Simulation summary

compound, space group, system, functional, remark, result
gas-phase dissociative electron attachment e⁻ + Hf(NH2)2(NMe2)2 → Hf(NH2)(NMe2)2⁻ + NH2, -, -, r2SCAN-D4//ωB97X-D3(BJ), not checked against measurements, thermochemical threshold E_th(0 K) 4.30 eV
single Sr atom on freestanding pristine monolayer NbS2 in the 1H phase, -, -, RPBE on rev-vdW-DF2 geometries, the same calculation in r2SCAN+rVV10 missed its lab check, "maximum binding energy over all sites, relative to the free atom (positive = bound) 4.47 eV; ΔE_TS for atom permeation, referenced to the gas-phase atom 1.61 eV"
a-In–Ga–Zn–O with cation ratio In:Ga:Zn = 5:1:3, -, "O atom (bonded to 2 Ga and 1 Zn; 3.88 Å from the defect) at interstitial H (charge +1; as a hydroxyl; nearest metals Zn at 2.4 Å, In at 2.6 Å, Ga at 2.6 Å, In at 2.8 Å and In at 3.1 Å)", r²SCAN, such values missed their lab check; a learned potential made the glass, oxygen-17 quadrupolar coupling C_Q 4.48 MHz; EFG asymmetry parameter η 0.52
"ZrO2 in the tetragonal P42/nmc structure with Ca replacing 3.12% of the cations, charge-balanced by vacancies on 1.56% of the O sites", -, "ε_xx = ε_yy = 0% referred to the polar phase's (001) plane, this phase's own lowest-energy orientation, one SQS realization, Zr31CaO63", DFT-LDA, not checked against measurements, theoretical band gap (counting any defect levels) 3.89 eV
wurtzite ZnO, P63mc, "B on Zn's site, charge +1, no free-carrier scattering, 1e20 defects/cm³", PBEsol (partly with r2SCAN force constants) + T-matrix and Boltzmann transport, the same calculation in r2SCAN missed its lab check on dopants that give free carriers; the longest shear waves are probably too slow, average inverse relaxation time for phonon-defect scattering at 0.5 THz (mass term only) 0.0085 ns⁻¹; average inverse relaxation time for phonon-defect scattering at 1 THz (mass term only) 0.12 ns⁻¹
Cu, Fm-3m, "solute In on the (100) surface, unreconstructed, with the step along [011], on the vicinal (9 -1 1) surface with terraces 11.4 Å wide, one In per 7.6 Å of step, with In in place of a step-edge Cu atom", GGA-PBEsol, -, Δz above the unrelaxed step-edge atoms 0.33 Å; lateral offset from the unrelaxed step edge toward the lower terrace 0.09 Å; minimum In-Cu distance 2.60 Å
gaseous MoCl2(OMe), -, name: dichloro(methoxo)molybdenum, PBE0-D3(BJ)//ωB97X-D3(BJ), not checked against measurements, vertical ionization potential 8.66 eV; IP_ad 7.98 eV; E(neutral) − E(anion) with both at the neutral equilibrium geometry 0.93 eV; AEA 1.63 eV; anion vertical detachment energy 2.61 eV
Rh(111) whose terrace holds 9.1 F atoms per nm², -, "etch step *RhF3 + *F → RhF4(g) (the Rh is an adatom, and takes F from the terrace), 0.99 nm² surface cell", r2SCAN+rVV10, not checked against measurements; r2SCAN+rVV10's magnetism here may be an artefact, ΔE_r to the lowest-energy adsorbed product found -0.84 eV